We ran DFT-HSE06 on the V(In)-P(In) associate in InP (charge 0, spin 1/2, about Cs symmetry, nucleus: In with 4 P at 2.51 to 2.73 Å, 6.27 Å from the atom with the most spin, mean of 2 alike) (remark: a lower, rearranged state exists; the isotropic part lacks core polarization) and found that its smallest-magnitude principal value of the ¹¹⁵In hyperfine tensor is 47.2 MHz, its intermediate-magnitude principal value of the ¹¹⁵In hyperfine tensor is 47.8 MHz and its ¹¹⁵In HFC tensor principal value of greatest magnitude is 58.0 MHz. When the Zn(In)-Ti(In) associate in bixbyite In2O3 (charge +1, spin 1/2, on the In site with 6 O at a mean 2.19 Å and the In site with 6 O at a mean 2.19 Å, about C1 symmetry, nucleus: In with 6 O at 2.15 to 2.26 Å, 2.26 Å from the atom with the most spin) is calculated with DFT-HSE06 (remark: a lower, rearranged state exists; the isotropic part lacks core polarization), the smallest-magnitude principal value of the ¹¹⁵In hyperfine tensor is -55.9 MHz, the intermediate-magnitude principal value of the ¹¹⁵In hyperfine tensor is -57.9 MHz and the ¹¹⁵In HFC tensor principal value of greatest magnitude is -62.7 MHz.